{"compound": "Rh", "space_group": "Fm-3m", "system": "adsorbed atomic F on the (111) surface, unreconstructed, with the B step (close-packed, with a triangular microfacet), on the vicinal (332) surface with terraces 12.3 Å wide, one F per 8.0 Å of step, with F at the step, bonded to 2 Rh of the step's edge", "method": "DFT (PBEsol)", "remark": "converged only to about 0.04 eV", "work-function shift Δφ with respect to the clean surface [eV]": 0.44}
{"compound": "monoclinic HfO2", "space_group": "P21/c", "system": "La–Nb defect pair (La(Hf)–Nb(Hf)), charge +1, spin 1/2, about C1 symmetry, nucleus: O with 1 O at 2.09 Å and 4 Hf at 2.20 to 2.50 Å, with the most spin", "method": "HSE06 hybrid DFT", "principal component of A(¹⁷O) with the smallest absolute value [MHz]": 2.20, "¹⁷O HFC principal value A_ii (second largest in magnitude) [MHz]": 3.24, "¹⁷O principal hyperfine coupling constant (largest in magnitude) [MHz]": -229, "core correction A_1c to the ¹⁷O Fermi-contact hyperfine coupling [MHz]": 66.4}
{"compound": "α-cristobalite SiO2(101) slab terminated by 2.4 Me3SiO and 2.4 OH groups per nm² of surface", "system": "N atom (in a molecule with no bond to the surface; bonded to 2 H and C; accepting an H bond from O) of intact adsorbed BuNH2, surface coverage 0.61 nm⁻²", "method": "r²SCAN on r²SCAN+rVV10 geometries", "remark": "one of several forms of this termination", "Q_Bader of N (ground state) [e]": -1.21, "final-state Bader charge of N, including the core-hole charge [e]": -1.24, "Bader electron gain ΔN of the adsorbate in response to core ionization (overestimates the transferred charge)": 0.15}
{"compound": "low-density amorphous structure of InGaZnO4 at 5.24 grams per cubic centimetre", "system": "Zn atom (bonded to 3 O; to 4 O without the defect; 1.80 Å from the defect) at an O vacancy with one H 2.5 Å away (charge -1; as H on metal; the missing O was bonded to 2 In and 2 Zn; the metals nearest to the vacant site are In at 1.7 Å, Zn at 1.8 Å, In at 2.1 Å, Zn at 2.3 Å and Ga at 3.4 Å)", "method": "r2SCAN meta-GGA", "remark": "not checked against measurements; a learned potential made the glass; it may ionize in a larger cell; metals trap two of the electrons, and in HSE06 such forms are almost never as stable as charge +1; without the cell's charged background, about 0.2 eV higher per unit of positive charge; with the core hole its sign may differ", "initial-state contribution to the Zn 1s binding energy shift from the average over Zn atoms in the defect-free film [eV]": 0.68, "initial-state Zn 1s core-level shift (CLS) from the same atom's binding energy in the pristine structure [eV]": 0.54}
{"compound": "C substituting for Si at the metastable form of the coincidence interface of Si-terminated NiSi2(111) with N-terminated TiN(111)", "system": "one solute per 0.88 nm² of interface, lattice-matched at 7:12 surface cells with a 10.9° twist, mismatch strain of -2.8% and -2.8% taken up by TiN", "method": "r2SCAN meta-GGA", "remark": "this method missed its lab check; an idealized interface, with no sites tried inside the TiN; the clean interface may be only metastable; the conductor would break within itself first; the fracture surfaces are metastable", "change in ideal work of separation per segregant atom, Rice-Wang thermodynamic model, segregant on the TiN fracture surface (negative if embrittling) [eV]": -1.42, "W_sep(segregated) − W_sep(clean) per unit area, solute on the TiN fracture surface [J/m^2]": -0.26}
{"compound": "(10-10) surface of AlN with one NH2 group bound to each outermost aluminum atom and one hydrogen atom to each outermost nitrogen atom", "system": "B atom (bonded to 3 Cl, and to N of the surface) of intact adsorbed BCl3, surface coverage 1.08 nm⁻²", "method": "PBEsol ΔSCF on r²SCAN+rVV10 geometries", "remark": "not checked against measurements", "B 1s XPS peak shift in binding energy, referenced to B with 3 bonded Cl neighbours in BCl3 vapour [eV]": -3.25}
{"compound": "h-BN-like ZnO with 8.33% Be substitution on the cation sublattice, layers constrained to be planar", "system": "-1% biaxial strain relative to the wurtzite phase's (0001) plane, one Zn44Be4O48 SQS cell", "method": "HSE06 on r²SCAN+rVV10 geometries", "remark": "not checked against measurements", "energy referenced to the wurtzite film [meV per formula unit]": 303.1}
{"compound": "BN", "space_group": "F-43m", "system": "C–Mg defect pair (C(N)–Mg(B)), charge 0, C3v symmetry, atom: the defect's C, with 3 B and 1 Mg as neighbours", "method": "r2SCAN meta-GGA", "highest local vibrational mode (LVM) frequency with only this atom allowed to move [cm⁻¹]": 938, "ν̃_E (intermediate-stiffness axis, all other atoms fixed) [cm⁻¹]": 919, "single-atom vibrational frequency in the softest direction with all other atoms frozen [cm⁻¹]": 888}